According to DFT-r2SCAN, FeAsS (P2₁/c) has a polycrystalline shear modulus in the Voigt-Reuss-Hill approximation of 129.9 GPa, a Young's modulus (Voigt–Reuss–Hill average) of 304.0 GPa, a ν_VRH of 0.170, a longitudinal acoustic velocity (polycrystalline average) of 7.181 km s⁻¹ and a transverse sound velocity vt of the polycrystalline aggregate of 4.527 km s⁻¹.